DFT results

formula, space group, system, theory, remark, result
ordered GaP0.4Sb0.6, "Imm2, no. 44", -, r²SCAN, -, mh* (harmonic average over directions) 0.111 m0
CsSrICl2, "P4mm, no. 99", -, PBEsol, doubtful, mh* (harmonic average over directions) 1.931 m0
Al3AsN2, "Cmc21, no. 36", -, PBE, -, mh* (harmonic average over directions) 0.886 m0
Rb2NaAgTi2O6, "C2, no. 5", -, PBEsol, doubtful, mh* (harmonic average over directions) 4.087 m0
GaAl5PSb2As3, "Pm, no. 6", -, PBE, -, mh* (harmonic average over directions) 0.181 m0; mixing enthalpy with respect to Pm GaAl5PAs5 and Pm GaAl5PSb5 25.75 meV atom⁻¹
TiSiO4, "Cmmm, no. 65", -, AM05, -, mh* (harmonic average over directions) 1.902 m0
YBiSbO4Br, "I4/mmm, no. 139", -, PBEsol, -, mh* (harmonic average over directions) 0.973 m0; maximum zone-centre vibrational frequency of the computational cell 562.5 1/cm; mixing enthalpy with respect to P4/mmm YBi2O4Br and P4/mmm YSb2O4Br -15.27 meV atom⁻¹
HfPtS4 (hafnium platinum sulfide), "P2/m, no. 10", "freestanding sheet, 1 layer", r²SCAN+D3(BJ), doubtful: the cell's symmetry or starting geometry may have kept it from a lower structure, mh* (harmonic average over directions) 0.714 m0
Y2VPO8, "I-4m2, no. 119", -, LDA, -, mh* (harmonic average over directions) 4.032 m0
NbMoReS6 (niobium molybdenum rhenium sulfide), "Cm, no. 8", "freestanding sheet, 2 layers", PBE, -, mh* (harmonic average over directions) 1.387 m0
W2MoS3Se3, "Cm, no. 8", -, r²SCAN+rVV10, -, mh* (harmonic average over directions) 0.695 m0
Sb2Se3, "Pnma, no. 62", -, PBE+D3, -, mh* (harmonic average over directions) 0.401 m0